Compound	Symmetry	System	Theory	Remark	Result
NbCrGe	P-62m	(10-10) surface, 11.6 Å film	revPBE	doubtful	density of states within about 0.2 eV of the Fermi energy 0.794 states/eV per atom
FeCo2Ni	P4/mmm	(110) surface, 3.5 Å film	PBEsol	-	density of states within about 0.2 eV of the Fermi energy 1.313 states/eV per atom; electron spin polarization in an energy window around E_F -75.47 %; highest spin moment of any atom 2.905 Bohr magnetons
LaRhGe3	I4mm	(100) surface, 4.4 Å film	vdW-DF-C09	-	density of states within about 0.2 eV of the Fermi energy 0.705 states/eV per atom
CrNbC₂	-	slab model of the (11-20) surface, slab thickness of about 7 Å, surface indexed in the ordered cell	revPBE	doubtful	density of states within about 0.2 eV of the Fermi energy 0.835 states/eV per atom
α-elemental gallium (001)	-	11.2 Å slab	rSCAN	-	density of states within about 0.2 eV of the Fermi energy 0.218 states/eV per atom
Fe3CoPdNi	Amm2	(010) surface, 5.3 Å film	r2SCAN+rVV10	-	density of states within about 0.2 eV of the Fermi energy 0.765 states/eV per atom; electron spin polarization in an energy window around E_F -63.07 %; highest spin moment of any atom 3.191 Bohr magnetons
tetragonal Mn₂Sb (dimanganese antimonide)	P4/nmm	(100) slab, 3.9 Å slab	PBEsol	not the ground state	density of states within about 0.2 eV of the Fermi energy 0.935 states/eV per atom; electron spin polarization in an energy window around E_F -34.24 %; highest spin moment of any atom 3.268 Bohr magnetons
TaWMo	-	slab model of the (100) surface, roughly 8 angstroms thick, using the ordered phase's crystallographic axes, outermost molybdenum atoms replaced by rhenium	PBEsol	-	density of states within about 0.2 eV of the Fermi energy 1.000 states/eV per atom
rhombohedral TaS₂ (tantalum disulphide)	R-3m	two-dimensional crystal, 1L nanosheet	MS2	-	density of states within about 0.2 eV of the Fermi energy 0.473 states/eV per atom
pseudobrookite-type trititanium pentaoxide (001)	-	9.9 Å slab	PBEsol	-	density of states within about 0.2 eV of the Fermi energy 0.475 states/eV per atom; highest spin moment of any atom 0.000 Bohr magnetons
rhombohedral ZrWTi₂C₄ (11-20)	R-3m	4.7 Å slab	PBEsol	-	density of states within about 0.2 eV of the Fermi energy 0.527 states/eV per atom
Pd2GeSi	Pmn21	(100) surface, 7.0 Å film	PBE	-	density of states within about 0.2 eV of the Fermi energy 0.349 states/eV per atom
orthorhombic CoNiGeSi	Pmc2₁	-	LDA	-	density of states within about 0.2 eV of the Fermi energy 0.334 states/eV per atom
rhombohedral Hf₅C₂N₃ (100)	R-3m	8.3 Å slab	PBE	-	density of states within about 0.2 eV of the Fermi energy 0.459 states/eV per atom
tetragonal LaPd₂Al₂ (100)	P4/nmm	8.8 Å slab	revPBE	-	density of states within about 0.2 eV of the Fermi energy 0.743 states/eV per atom
Cu2Sb-type dimanganese arsenide (001)	-	6.3 Å slab	PBE	doubtful	density of states within about 0.2 eV of the Fermi energy 1.229 states/eV per atom; electron spin polarization in an energy window around E_F -24.86 %; highest spin moment of any atom 3.185 Bohr magnetons
AgCu2	P-3m1	(10-10) surface, 11.7 Å film	r2SCAN	-	density of states within about 0.2 eV of the Fermi energy 0.279 states/eV per atom
MnP-type PdSi	Pnma	(010) surface, 3.5 Å film	PBEsol	-	density of states within about 0.2 eV of the Fermi energy 0.494 states/eV per atom
Al	Fm-3m	(110) surface, 12.8 Å film	PBE	doubtful	density of states within about 0.2 eV of the Fermi energy 0.432 states/eV per atom
orthorhombic MnFeCo₂	Imm2	-	PBEsol	doubtful	density of states within about 0.2 eV of the Fermi energy 0.806 states/eV per atom
MgCd	Pmma	-	PBE	-	density of states within about 0.2 eV of the Fermi energy 0.344 states/eV per atom
C40 niobium disilicide (0001)	P6₂22	4.4 Å slab	PBE	-	density of states within about 0.2 eV of the Fermi energy 0.764 states/eV per atom
HfC (hafnium(IV) carbide)	-	slab model of the (001) surface, thickness ≈ 12 Å, Ti substituted for the outermost Hf	PBE	-	density of states within about 0.2 eV of the Fermi energy 0.171 states/eV per atom
hexagonal ZrMoN₂ (11-20)	P-6m2	4.5 Å slab	PBE	-	density of states within about 0.2 eV of the Fermi energy 0.627 states/eV per atom
cubic Ba₃Sr (110)	Fm-3m	3.4 Å slab	PBE+D3(BJ)	doubtful	density of states within about 0.2 eV of the Fermi energy 2.143 states/eV per atom
rhombohedral Sr₂N (distrontium nitride)	R-3m	-	r2SCAN	-	density of states within about 0.2 eV of the Fermi energy 0.293 states/eV per atom; avg. Fermi velocity v_F 5.061 10⁵ m/s
IrO2	P42/mnm	(100) surface, 4.5 Å film	vdW-DF-cx	-	density of states within about 0.2 eV of the Fermi energy 0.871 states/eV per atom
orthorhombic CoPtSi₂ (010)	Pmc2₁	5.9 Å slab	r2SCAN	-	density of states within about 0.2 eV of the Fermi energy 0.446 states/eV per atom
Ta2W3	Fmmm	(010) surface, 6.8 Å film	PBE	-	density of states within about 0.2 eV of the Fermi energy 0.959 states/eV per atom
cubic BeFeCoSi (110)	F-43m	9.4 Å slab	PBE	doubtful	density of states within about 0.2 eV of the Fermi energy 0.718 states/eV per atom
rhombohedral LaYSb₂ (11-20)	R-3m	6.8 Å slab	PBE	-	density of states within about 0.2 eV of the Fermi energy 0.541 states/eV per atom
In	I4/mmm	-	WC	-	density of states within about 0.2 eV of the Fermi energy 0.451 states/eV per atom; avg. Fermi velocity v_F 14.73 10⁵ m/s